GeBi6Te10 (R-3m), (0001) in-plane biaxial strain of -3.6%, no out-of-plane cell relaxation by rev-vdW-DF2 -> energy relative to the unstrained cell 27.13 meV/atom, mean in-plane stress, positive in tension -3.789 GPa
bismuth monosulfide (P-3m1), under +1.2% shear between [1-100] and [0001] by DFT (LDA) -> energy relative to the unstrained cell 0.396 meV/atom, shear stress 0.410 GPa
Zr3Bi2Sb (Cmcm), -4.5% [010] uniaxial strain, lateral dimensions fixed by PET-MAD-S 1.6 (machine-learned potential) -> energy relative to the unstrained cell 26.78 meV/atom, uniaxial stress, positive in tension -8.454 GPa
V2CAs2 (R-3m), +1.5% biaxial strain in the (0001) plane by rev-vdW-DF2 -> energy relative to the unstrained cell 5.596 meV/atom, mean in-plane stress, positive in tension 4.058 GPa
stannite copper manganese tin sulfide (I-42m), uniaxial [001] strain of +1% by MACE-MPA-0 (machine-learned potential) -> energy relative to the unstrained cell 0.233 meV/atom, uniaxial stress, positive in tension 0.358 GPa
NbCo2 (P6_3/mmc), -0.8% isotropic strain within the (0001) plane by PET-OMat-S (machine-learned potential) -> energy relative to the unstrained cell 2.096 meV/atom, mean in-plane stress, positive in tension -3.371 GPa
HfTiSnS6 (R-3), uniaxial [11-20] strain of +2.25% by PET-OMat-S+D3(BJ) (machine-learned potential) -> energy relative to the unstrained cell 3.374 meV/atom, uniaxial stress, positive in tension 2.274 GPa
In5PAs4 (Imm2), +1.5% isotropic strain within the (100) plane by DFT (r2SCAN) -> energy relative to the unstrained cell 4.527 meV/atom, mean in-plane stress, positive in tension 1.721 GPa
Zr3Ti3C2N4 (Pmm2), uniaxial [010] strain of -2.4% by PET-OMAD-S (machine-learned potential) -> energy relative to the unstrained cell 10.50 meV/atom, uniaxial stress, positive in tension -13.46 GPa
thoreaulite (Ta2SnO6), uniaxial [010] strain of +1% by DFT (r2SCAN) -> energy relative to the unstrained cell 0.628 meV/atom, uniaxial stress, positive in tension 1.561 GPa
Sr4CuAg3Zn2 (Cm), -1% isotropic strain within the (001) plane by DFT (r2SCAN) -> energy relative to the unstrained cell 1.344 meV/atom, mean in-plane stress, positive in tension -0.804 GPa
FeMn3Ni3 (R3m), uniaxial [0001] strain of -0.8% by MEAM (force field) -> energy relative to the unstrained cell 0.483 meV/atom, uniaxial stress, positive in tension -1.643 GPa
CaSb (P6_3/mmc), +3% isotropic strain within the (0001) plane by DFT-PBEsol (remark: doubtful: the k-mesh, or the interpolation on it, may be too coarse) -> energy relative to the unstrained cell 15.50 meV/atom, mean in-plane stress, positive in tension 2.457 GPa
Zr4Au4AlGa3 (P-43m), uniaxial [001] strain of +1% by r2SCAN+SOC -> energy relative to the unstrained cell 0.731 meV/atom, uniaxial stress, positive in tension 1.140 GPa
HfZr2S3Se3 (Cm), +1.6% isotropic strain within the (001) plane by PET-OMat-S+D3(BJ) (machine-learned potential) -> energy relative to the unstrained cell 4.963 meV/atom, mean in-plane stress, positive in tension 2.084 GPa
WTeO6 (Cmmm), +1.6% biaxial strain in the (100) plane by PET-MAD-S 1.6 (machine-learned potential) -> energy relative to the unstrained cell 10.49 meV/atom, mean in-plane stress, positive in tension 6.994 GPa
Ti2N2S (Cmc2_1), uniaxial [001] strain of -1% by SevenNet-l3i5 (machine-learned potential) -> energy relative to the unstrained cell 0.257 meV/atom, uniaxial stress, positive in tension -0.446 GPa
K2BaMnV2O8 (P-3m1), +1% biaxial strain in the (11-20) plane by MACE-MPA-0 (machine-learned potential) -> energy relative to the unstrained cell 1.032 meV/atom, mean in-plane stress, positive in tension 1.037 GPa
Ir5Ni3 (I-4m2), -1.6% isotropic strain within the (001) plane by CHGNet 0.3.0 (machine-learned potential) -> energy relative to the unstrained cell 4.690 meV/atom, mean in-plane stress, positive in tension -4.010 GPa
CSi5 (R32), -1% biaxial strain in the (0001) plane by Tersoff (force field) -> energy relative to the unstrained cell 2.991 meV/atom, mean in-plane stress, positive in tension -3.064 GPa
LuVNO (P4/mmm), +1.5% isotropic strain within the (001) plane by PET-OMat-S (machine-learned potential) -> energy relative to the unstrained cell 6.568 meV/atom, mean in-plane stress, positive in tension 5.607 GPa
mercurous sulfate (P2/c), (001) in-plane biaxial strain of +2.4%, no out-of-plane cell relaxation by rev-vdW-DF2 -> energy relative to the unstrained cell 5.160 meV/atom, mean in-plane stress, positive in tension 2.325 GPa
Cu2CrSiSe4 (Pmn2_1), (100) in-plane biaxial strain of +3.6%, no out-of-plane cell relaxation by DFT (r2SCAN) (remark: doubtful) -> energy relative to the unstrained cell 22.96 meV/atom
trizinc diantimonide (C2/m), (010) in-plane biaxial strain of +2.4%, no out-of-plane cell relaxation by DFT (LDA) -> energy relative to the unstrained cell 11.09 meV/atom, mean in-plane stress, positive in tension 3.055 GPa
Cd6MgZnS6Se2 (Fmm2), +2.4% isotropic strain within the (010) plane by PET-MAD-S 1.6 (machine-learned potential) -> energy relative to the unstrained cell 8.120 meV/atom, mean in-plane stress, positive in tension 2.170 GPa
magnesium aluminate (R3m), uniaxial [11-20] strain of -2.4% by rigid-ion Morse (force field) -> energy relative to the unstrained cell 4.124 meV/atom, uniaxial stress, positive in tension -5.994 GPa
stannite-type Cu2CdGeTe4, +2% [001] uniaxial strain, lateral dimensions fixed by GAM -> energy relative to the unstrained cell 1.590 meV/atom, uniaxial stress, positive in tension 0.951 GPa
SiC2N4 (Pn-3m), +1% biaxial strain in the (001) plane by DFT (r2SCAN) -> energy relative to the unstrained cell -0.195 meV/atom, mean in-plane stress, positive in tension -0.093 GPa
Ni3Cu7 (C2/m), +3% isotropic strain within the (010) plane by PET-OMat-S (machine-learned potential) -> energy relative to the unstrained cell 7.608 meV/atom, mean in-plane stress, positive in tension 3.148 GPa
A15 Nb3In, uniaxial [110] strain of +0.75% by PET-OMat-S (machine-learned potential) -> energy relative to the unstrained cell -0.137 meV/atom, uniaxial stress, positive in tension -0.255 GPa
Zr3InN (Pm-3m), uniaxial [001] strain of -2% by PET-OMat-S (machine-learned potential) -> energy relative to the unstrained cell 1.667 meV/atom, uniaxial stress, positive in tension -1.543 GPa
tantalum diarsenide (C2/m), -1% isotropic strain within the (001) plane by DFT (r2SCAN) -> energy relative to the unstrained cell 3.669 meV/atom, mean in-plane stress, positive in tension -3.252 GPa